DFT results

[vdW-DF] Ga4AlN2As3 (space group R3m), neutral V_As defect (site 2 of 3), pure-element reservoirs, 30-atom supercell (remark: doubtful: it includes the strain energy of another functional's geometry): energy of formation = 0.37 eV